DFT results

Formula	Case	Method	Remark	Vibrational frequency in the harmonic approximation [cm^-1]
Si (elemental silicon)	N_{Si}–Sn_{Si} center, charge +1, C3v symmetry, local vibrational mode: the only one, 2-fold degenerate	PBEsol at r2SCAN's lattice	may depend on the cell's size and k-points	520